Simulation summary

| Formula | Symmetry | Method | Result |
|---|---|---|---|
| Fr3VCl6·4H2O | Immm | r2SCAN+U | sizes of spin moments (with spin-orbit coupling, V) 1.54 μB; net spin moment (with spin-orbit coupling) 2.00 μB per formula unit |
| cesium plutonium oxide (Cs$_{2}$Pu$_{2}$O$_{7}$) | C2/m | r2SCAN+U | sizes of spin moments (with spin-orbit coupling, Pu) 1.63 μB |
| rubidium yttrium plutonium chloride (RbYPuCl$_{6}$) | P$\bar{3}$1c | r2SCAN+U | sizes of spin moments (with spin-orbit coupling, Pu) 5.28 μB; net spin moment (with spin-orbit coupling) 5.86 μB per formula unit |
| Cs2PuF6 | P-3m1 | r2SCAN+U | sizes of spin moments (with spin-orbit coupling, Pu) 3.36 μB; net spin moment (with spin-orbit coupling) 3.86 μB per formula unit |
| Cs3Sr2UO6 | C2/m | r2SCAN+U | sizes of spin moments (with spin-orbit coupling, U) 0.84 μB; net spin moment (with spin-orbit coupling) 0.94 μB per formula unit |
| calcium indium plutonium bromide (CaInPuBr$_{6}$) | P$\bar{3}$1c | r2SCAN+U | sizes of spin moments (with spin-orbit coupling, Pu) 4.65 μB; net spin moment (with spin-orbit coupling) 4.86 μB per formula unit |
| Ni-Rh-Pt compound NiRh$_{4}$Pt$_{4}$ | I4/mmm | r2SCAN | sizes of spin moments (with spin-orbit coupling, Ni) 1.09 μB; sizes of spin moments (with spin-orbit coupling, Rh) 0.68 μB; sizes of spin moments (with spin-orbit coupling, Pt) 0.32 μB; net spin moment (with spin-orbit coupling) 4.88 μB per formula unit |
| Ta$_{4}$Cr$_{2}$C$_{3}$As$_{3}$ | C2/c | r2SCAN | sizes of spin moments (with spin-orbit coupling, Cr) 2.31 μB; net spin moment (with spin-orbit coupling) 4.59 μB per formula unit |
| Bi5Cu2O12 | C2/m | r2SCAN | sizes of spin moments (with spin-orbit coupling, Cu) 0.99 μB; net spin moment (with spin-orbit coupling) 4.99 μB per formula unit |
| GaCr3VTe8 | R3m | r2SCAN+rVV10 | sizes of spin moments (with spin-orbit coupling, Cr) 3.08 μB; sizes of spin moments (with spin-orbit coupling, V) 2.00 μB; sizes of spin moments (with spin-orbit coupling, Te) 0.17 μB; net spin moment (with spin-orbit coupling) 10.16 μB per formula unit |
| Co-Ni-Pt compound CoNiPt$_{2}$ | P4/mmm | r2SCAN | sizes of spin moments (with spin-orbit coupling, Co) 2.21 μB; sizes of spin moments (with spin-orbit coupling, Ni) 0.98 μB; sizes of spin moments (with spin-orbit coupling, Pt) 0.40 μB; net spin moment (with spin-orbit coupling) 3.79 μB per formula unit |
| WFe2B | Cmcm | r2SCAN | sizes of spin moments (with spin-orbit coupling, Fe) 2.03 μB |
| Ca2Ac3NpN6 | P-1 | r2SCAN | sizes of spin moments (with spin-orbit coupling, Np) 1.66 μB; net spin moment (with spin-orbit coupling) 1.88 μB per formula unit |
| Ni-Pt-Cu compound Ni$_{2}$PtCu | Cmmm | r2SCAN | sizes of spin moments (with spin-orbit coupling, Ni) 0.65 μB; sizes of spin moments (with spin-orbit coupling, Pt) 0.23 μB; net spin moment (with spin-orbit coupling) 1.42 μB per formula unit |
| Gd$_{3}$IrGa$_{2}$AlGe$_{2}$ | Amm2 | r2SCAN | sizes of spin moments (with spin-orbit coupling, Gd) 7.05 μB |
| Hg3MoF6 | C2/m | r2SCAN+U+rVV10 | sizes of spin moments (with spin-orbit coupling, Mo) 0.53 μB; net spin moment (with spin-orbit coupling) 1.11 μB per formula unit |